bare (110)-oriented tantalum surface, surface Ta atom (bonded to 10 Ta, and to Cl and Hf of the adsorbate; 0.1 Å above the adsorbate-free surface's top heavy atom) beside the adsorbed product of the step HfCl4 → HfCl3* + Cl*, coverage 0.81 per nm² by r2SCAN on r2SCAN+rVV10 geometries (remark: the product may have lower forms) → ground-state Bader charge of Ta 0.15 e, Bader atomic charge q(Ta) in the core-hole final state, hole charge counted -0.62 e
baddeleyite-type hafnium(IV) oxide, Ta_Hf–S_O complex, charge +1, on the O site with 3 Hf at 2.04 to 2.14 Å, atom: Ta with 6 O at 1.95 to 2.25 Å and 1 S at 2.32 Å, part of the defect by r2SCAN → ground-state Bader charge of Ta 2.80 e